Computed values

compound; space group; method; result; measured
LiTaO2; P6_3/mmc, no. 194; DFT-r2SCAN; "ρ_calc 9.64 g/cm3; energy relative to the most stable decomposition products -28 meV per atom; E_coh 6.36 eV per atom"; -
YCuTe2; P3m1, no. 156; DFT-r2SCAN; "ρ_calc 6.00 g/cm3; energy relative to the most stable decomposition products 31 meV per atom; E_coh 4.20 eV per atom"; -
Sr5P2O2; P4/mmm, no. 123; r2SCAN+rVV10; "ρ_calc 3.98 g/cm3; energy relative to the most stable decomposition products 71 meV per atom; E_coh 4.51 eV per atom"; -
γ-Nb4N3; I4/mmm; DFT-r2SCAN; "ρ_calc 8.25 g/cm3; energy relative to the most stable decomposition products 80 meV per atom; E_coh 6.86 eV per atom; total DOS at the Fermi energy 0.35 per eV per atom"; NbN0.75 (alloy, tetragonal, I4/mmm): density = 8.32 g/cm³ (300 K, 42.9 at.% N)
NaCdAs; P4/nmm, no. 129; r2SCAN+rVV10; "ρ_calc 5.02 g/cm3; energy relative to the most stable decomposition products 25 meV per atom; E_coh 2.31 eV per atom"; -
Ba2Sc2O5; Pbam, no. 55; DFT-r2SCAN; "ρ_calc 5.24 g/cm3; energy relative to the most stable decomposition products 18 meV per atom; E_coh 6.35 eV per atom"; -
Ti6ON2; P-31m, no. 162; DFT-r2SCAN; "ρ_calc 4.99 g/cm3; energy relative to the most stable decomposition products 15 meV per atom; E_coh 6.12 eV per atom; total DOS at the Fermi energy 0.67 per eV per atom"; -
cryolite-type trisodium hexahydroaluminate; -; DFT-r2SCAN; "ρ_calc 1.52 g/cm3; energy relative to the most stable decomposition products -13 meV per atom; E_coh 2.35 eV per atom"; density = 1.45 g/cm³
cadmium niobate; Fd-3m, no. 227; DFT-r2SCAN; "ρ_calc 6.19 g/cm3; energy relative to the most stable decomposition products 13 meV per atom; E_coh 5.52 eV per atom"; density = 6.28 g/cm³ (cubic, 298 K)
Y2AuS; Cmcm, no. 63; DFT-r2SCAN; "ρ_calc 7.41 g/cm3; energy relative to the most stable decomposition products 5 meV per atom; E_coh 5.26 eV per atom; total DOS at the Fermi energy 0.47 per eV per atom"; -
Cd2ZnTe2Se; Cmc21; DFT-r2SCAN; "ρ_calc 5.65 g/cm3; energy relative to the most stable decomposition products 32 meV per atom; E_coh 2.41 eV per atom"; -
ThRhSb; F-43m, no. 216; DFT-r2SCAN; "ρ_calc 10.07 g/cm3; energy relative to the most stable decomposition products -118 meV per atom; E_coh 5.82 eV per atom"; -